DFT results

[r²SCAN+rVV10] W(110) with adsorbed N₂O and no other surface species or termination layer, adsorbed as the whole molecule, 0.88 per square nanometre (remark: at best metastable, as a reacted form is lower in r2SCAN+rVV10): shortest bond from adsorbate N to surface W = 2.05 Å, shortest bond from adsorbate O to surface W = 2.01 Å, maximum change in N–N bond length upon adsorption = 0.262 Å, largest N-O bond length change, adsorbed minus free molecule = 0.257 Å